Crystal & Symmetry & System & Functional & Remark & Result \\
\hline
KO4I & I41/a & - & HSE06@PBE & - & calculated highest occupied to lowest unoccupied eigenvalue gap 4.070 eV \\
rock-salt lead monotelluride & Fm$\bar{3}$m & In incorporated on the Pb sublattice, 1 of 16 replaced & DFT (r2SCAN) & - & calculated highest occupied to lowest unoccupied eigenvalue gap 0.000 eV \\
Zr3Ge3N8 & C2 & neutral Ge vacancy (site 2 of 2), 28-atom cell & HSE06@PBE & - & calculated highest occupied to lowest unoccupied eigenvalue gap 1.404 eV \\
ordered Si$_{0.5}$Ge$_{0.25}$Sn$_{0.25}$ & P$\bar{4}$m2 & Mg incorporated on the Sn sublattice, doped with 25% magnesium and biaxially strained by +2% in the (001) plane & PBE0 & doubtful: the moment doesn't fit the electron count, so bands are partly filled on this k-mesh & calculated highest occupied to lowest unoccupied eigenvalue gap 0.000 eV; total magnetization of the cell 1.249 Bohr magnetons; largest atomic spin magnetic moment 0.105 Bohr magnetons \\
BaPbTi2O6 & I4mm & N substituting for O (next to 2 Ti), 1 in 24 & hybrid DFT (HSE06) & - & calculated highest occupied to lowest unoccupied eigenvalue gap 1.773 eV; total magnetization of the cell 1 Bohr magnetons; largest atomic spin magnetic moment 0.607 Bohr magnetons \\
GeSi2N4 & Imma & neutral Ge vacancy, 56-atom cell & r2SCAN+D3(BJ) & doubtful & calculated highest occupied to lowest unoccupied eigenvalue gap 0.305 eV \\
Hf1 S6 Zr2 & P$\bar{3}$m1 & - & r2SCAN+rVV10 & - & calculated highest occupied to lowest unoccupied eigenvalue gap 0.021 eV \\
ordered In$_{0.5}$Ga$_{0.5}$Se$_{0.75}$Te$_{0.25}$ & R3m & - & PBE+D3(BJ) & - & calculated highest occupied to lowest unoccupied eigenvalue gap 0.025 eV \\
Al1 As3 Ga1 In1 & P3m1 & - & DFT (PBEsol) & - & calculated highest occupied to lowest unoccupied eigenvalue gap 0.107 eV \\
Ga3Al3As5Sb & P3m1 & Sn substituting for Al (site 2 of 3), 1 in 12 & DFT (PBE) & - & calculated highest occupied to lowest unoccupied eigenvalue gap 0.000 eV \\
B1 Cl1 Cu4 N2 & P4/mmm & neutral missing B atom, periodic cell with 32 atoms & DFT (PBEsol) & doubtful: the moment doesn't fit the electron count, so bands are partly filled on this k-mesh & calculated highest occupied to lowest unoccupied eigenvalue gap 0.000 eV \\
Y2TaNbO8 & P1 & P substituting for O (site 3 of 8), 1 in 16 & HSE06@PBE & - & calculated highest occupied to lowest unoccupied eigenvalue gap 1.373 eV; total magnetization of the cell 1 Bohr magnetons; largest atomic spin magnetic moment 0.194 Bohr magnetons \\
ordered InSb$_{0.25}$P$_{0.75}$ & P$\bar{4}$3m & N incorporated on the P sublattice, 1 of 12 replaced & PBE0 & doubtful: the run may have ended in a false, metastable or unconverged electronic or spin state & calculated highest occupied to lowest unoccupied eigenvalue gap 0.157 eV \\
ordered W$_{0.25}$Mo$_{0.75}$Se$_{0.75}$S$_{0.75}$Te$_{0.5}$ & Pm & neutral missing Se atom (site 3 of 3), periodic cell with 24 atoms & r2SCAN+rVV10 & - & calculated highest occupied to lowest unoccupied eigenvalue gap 0.026 eV \\
ordered MoS$_{1.5}$Se$_{0.5}$ & Pmn2$_1$ & Sb incorporated on the Mo sublattice (next to 3 S and 3 Se), Sb doping level: 12.5% & hybrid DFT (HSE06) & doubtful: the step to a band edge, which was taken from another method's bands, may not hold here & calculated highest occupied to lowest unoccupied eigenvalue gap 0.000 eV \\
ordered InP$_{0.6}$As$_{0.4}$ & Cm & - & DFT (PBEsol) & - & calculated highest occupied to lowest unoccupied eigenvalue gap 0.145 eV \\
TiCl3 & - & sheet & hybrid DFT (HSE06) & - & calculated highest occupied to lowest unoccupied eigenvalue gap 2.567 eV; largest atomic spin magnetic moment 0.919 Bohr magnetons \\
In4AlP3As2 & Cm & S substituting for P (next to 4 In), 1 in 9 & DFT-LDA & - & calculated highest occupied to lowest unoccupied eigenvalue gap 0.000 eV \\
ordered In$_{0.875}$Ga$_{0.125}$As$_{0.125}$Sb$_{0.875}$ & P1 & - & DFT-LDA & - & calculated highest occupied to lowest unoccupied eigenvalue gap 0.018 eV \\
hafnium pentatelluride & - & S incorporated on the Te sublattice (next to 2 Hf and 1 Te) in a sheet, S doping level: 5% & hybrid DFT (HSE06) & doubtful: the k-points may have missed a band edge, or a crossing of bands & calculated highest occupied to lowest unoccupied eigenvalue gap 0.041 eV \\
ordered PbSe$_{0.5}$Te$_{0.5}$ & R$\bar{3}$m & neutral missing Se atom, periodic cell with 28 atoms & HSEsol & - & calculated highest occupied to lowest unoccupied eigenvalue gap 0.605 eV \\
ordered Hf$_{0.25}$Zr$_{0.25}$Ti$_{0.5}$O$_2$ & Pm & neutral missing Ti atom (site 1 of 2), periodic cell with 24 atoms & hybrid DFT (HSE06) & - & calculated highest occupied to lowest unoccupied eigenvalue gap 1.985 eV; total magnetization of the cell 2 Bohr magnetons; largest atomic spin magnetic moment 0.902 Bohr magnetons \\
germanium carbide & P$\bar{6}$m2 & neutral interstitial Ge, periodic cell with 36 atoms & DFT (PBEsol) & - & calculated highest occupied to lowest unoccupied eigenvalue gap 0.086 eV \\
Ga1 In2 Sb3 & Pm & Ge incorporated on the Sb sublattice (site 2 of 6), 1 of 12 replaced & DFT (r2SCAN) & - & calculated highest occupied to lowest unoccupied eigenvalue gap 0.000 eV \\